{"formula": "NbWSe3S", "sg": "Cm", "xc": "PBE+D3(BJ)", "mean distance from S to its 3 nearest neighbours [Å]": 2.434, "mean distance from Se to its 3 nearest neighbours [Å]": 2.562}
{"formula": "Ge3 S2 Se2 Sn1", "sg": "Pm", "xc": "rev-vdW-DF2", "mean distance from S to its 3 nearest neighbours [Å]": 2.537}
{"formula": "S3 Se5 Ta1 W2 Zr1", "sg": "Pm", "xc": "r2SCAN+D3(BJ)", "mean distance from S to its 3 nearest neighbours [Å]": 2.454, "mean distance from Se to its 3 nearest neighbours [Å]": 2.593}
{"formula": "Cd1 O6 Pb1 S1 Te1", "sg": "Pm", "xc": "GGA-PBEsol", "mean distance from S to its 3 nearest neighbours [Å]": 1.549, "mean distance from Te to its 3 nearest neighbours [Å]": 1.941}
{"formula": "In3 S8 Sb3 Se1", "sg": "Cm", "xc": "PBE+D3(BJ)", "mean distance from S to its 3 nearest neighbours [Å]": 2.664}
{"formula": "Bi4 Cl4 S1 Se3", "sg": "Pm", "xc": "PBE+D3(BJ)", "mean distance from S to its 3 nearest neighbours [Å]": 2.700, "mean distance from Se to its 3 nearest neighbours [Å]": 2.808}
{"formula": "Sb2SeSI2", "sg": "Pmc21", "xc": "PBE+D3(BJ)", "mean distance from S to its 3 nearest neighbours [Å]": 2.638}
{"formula": "Sb4Se3S3", "sg": "P2/m", "xc": "PBE+D3(BJ)", "mean distance from S to its 3 nearest neighbours [Å]": 2.745}
{"formula": "Nb1 S6 Ta1 W1", "sg": "Cm", "xc": "PBE+D3(BJ)", "mean distance from S to its 3 nearest neighbours [Å]": 2.447}
{"formula": "ordered HfSe0.5S1.5", "sg": "Cm", "xc": "PBE+D3(BJ)", "mean distance from S to its 3 nearest neighbours [Å]": 2.542, "mean distance from Se to its 3 nearest neighbours [Å]": 2.668}
{"formula": "ordered WSe0.5S1.5", "sg": "Cm", "xc": "PBE+D3(BJ)", "mean distance from S to its 3 nearest neighbours [Å]": 2.409, "mean distance from Se to its 3 nearest neighbours [Å]": 2.534}
{"formula": "Hf1 S1 Sn1 Te3", "sg": "Pm", "xc": "r2SCAN+D3(BJ)", "mean distance from S to its 3 nearest neighbours [Å]": 2.733, "mean distance from Te to its 3 nearest neighbours [Å]": 2.922}
{"formula": "Hf3ZrS5Se3", "sg": "Cm", "xc": "r2SCAN+D3(BJ)", "mean distance from S to its 3 nearest neighbours [Å]": 2.550}
{"formula": "ordered InSe0.25S0.75", "sg": "Pm", "xc": "GGA-PBEsol", "mean distance from S to its 3 nearest neighbours [Å]": 2.560, "mean distance from Se to its 3 nearest neighbours [Å]": 2.669}
{"formula": "ordered Bi2Se2.5S0.5", "sg": "Pm", "xc": "PBE+D3(BJ)", "mean distance from S to its 3 nearest neighbours [Å]": 2.749, "mean distance from Se to its 3 nearest neighbours [Å]": 2.941}
{"formula": "Mo2 O5 S3 V1 W1", "sg": "Cm", "xc": "PBE+D3(BJ)", "mean distance from S to its 3 nearest neighbours [Å]": 2.380, "mean distance from O to its 3 nearest neighbours [Å]": 2.025}